compound & symmetry & system & theory & remark & result \\
\hline
Si-O bond breaking by H2O in the water-solvated Si(OH)$_3$-OSi(OSiH$_3$)$_3$ cluster model of SiO$_2$ & - & extra explicit H2O: 3, medium: pure water, mechanism: associative & r²SCAN-D4/SMD//B3LYP-D4 & this method missed its lab check & overall free-energy barrier ΔG‡ (25 °C, largest climb from the reactants or any earlier minimum) 71.6 kJ mol⁻¹; log10 of the pseudo-first-order Eyring rate constant per bond in s⁻¹ at 25 °C in pure water 0.3 \\
BiSbTe$_3$ & P2/m & Ge-on-Bi substitution ($\mathrm{Ge_{Bi}}$), alloy with ordered site occupancies & HSE06 + a hydrogenic model with r²SCAN's band mass & an unsure finite-size correction; spin-orbit coupling matters here, and is left out; this method missed its lab check & (0/-) charge transition level above the VBM 0.00 eV; (0/-) charge transition level below the CBM 0.63 eV \\